Calculated properties

MnSmSi2 (Cmcm, #63), (061) facet; r2SCAN; electron work function 3.87 eV
TiTeSe (C2/m, #12); r2SCAN+D4; bulk modulus K 29 GPa
Föppl-structure Li2O2; r2SCAN; ΔE_f -1.53 eV per atom; vs experiment: formation enthalpy = -151.9 kcal/mol, or -1.647 eV/atom (298 K)
Zr6P2O (C2/m, #12); r2SCAN; r2SCAN electron-phonon resistivity at room temperature in the lowest-resistivity direction, including any SOC correction 46.86 μΩ-cm
ZnNi6Pr12 (Im-3, #204); anisotropic Eliashberg theory in r2SCAN; anisotropic Eliashberg T_c (r2SCAN, with any spin-orbit correction) 1.7 K
FeNb8 (I4/mmm, #139); r2SCAN; ΔE_f 0.03 eV per atom
NbMo3 (Immm), (010) surface; r2SCAN; surface energy σ 2.91 J m⁻²
Hf6O2N (P-31m, #162); r2SCAN, with independent particles; imaginary refractive index k of the film at 248 nm 1.98; n_film(248 nm) 1.93
CuZr2Sb3 (P-4m2, #115), wavelength: 830, thickness: 10; r2SCAN+rVV10; plasma energy (minimum over polarisation directions) 1.84 eV; plasma frequency anisotropy ω_p,mid/ω_p,max along the principal axes 1; optical reflectivity at a wavelength of 830 nm 50 %; −Re(ε)/Im(ε) at a wavelength of 830 nm 0.00; CIE 1976 lightness (L*) 71; red–green coordinate a* 2
LaCN2Br (P21/m, #11); AMSET without the carriers' screening of phonons (r2SCAN's bands fitted to HSE06's, with spin-orbit coupling); relative contribution of polar optical phonons to electron scattering in the pure crystal at 900 K 98 %; AMSET n-type PF_best/PF_worst at 900 K and the optimal doping for the best axis 2.4; maximum n-type power factor along the best axis at 900 K (AMSET) 5.7 μW/(cm K²); electrical conductivity at an electron concentration of 10¹⁹ cm⁻³ and 900 K (AMSET) 2 S/cm; AMSET-calculated mobility at 900 K for an electron concentration of 10¹⁹ cm⁻³ 1 cm²/(V s)
Nd2GeBr2 (P-3m1, #164), temperature: 300, mass of: Br, mass: 287.6; Boltzmann equation in r2SCAN+rVV10, with Br's mass set to 287.6; orientation-averaged phonon thermal conductivity at room temperature from the Boltzmann transport equation using r²SCAN and a modified mass for one element 2.34 W/m-K; phonon thermal conductivity κ_ph in the highest-κ direction at room temperature, from the Boltzmann equation with r2SCAN and a modified mass for one element 3.26 W/m-K; smallest principal component of the lattice thermal conductivity tensor at room temperature from the Boltzmann transport equation with r²SCAN and a modified mass for one element 0.50 W/m-K; κ_lat anisotropy ratio (max/min) at room temperature from the r2SCAN phonon BTE with mass substitution on a single element 6.52; isotopically pure average lattice thermal conductivity at room temperature (r2SCAN, BTE, one element's mass changed) 2.38 W/m-K; average phonon linewidth-to-frequency ratio at room temperature from the r2SCAN Boltzmann transport equation with the mass of one element modified 2.45 %
SnCu4Mn (F-43m, #216); r2SCAN; net magnetic moment μ 0.00 μB per atom
La2OSeF2 (R-3m); r2SCAN; calculated E_g^dir 3.20 eV
Au4Pd2Sr (I4/mmm, #139); the bands' velocities (r2SCAN, with PBEsol's spin-orbit correction); r2SCAN plasma frequency 3.69 eV
Nb5SiB2 (I4/mcm, #140); r2SCAN; plasma frequency anisotropy ω_p,mid/ω_p,max along the principal axes 1; planar-surface α_s 44 %; visible light transmittance of a film 10 nm thick 21 %; −Re(ε)/Im(ε) at a wavelength of 350 nm 0.00; optical reflectivity at a wavelength of 350 nm 49 %; reflectance difference between polarizations at 350 nm 3 points
half-Heusler TiPtGe (F-43m); an optimally tuned hybrid (PBE-based); short-range HFX fraction α_SR (tuned) 14.3 %; Wannier spread Ω of the orbital used for tuning 4.86 Å²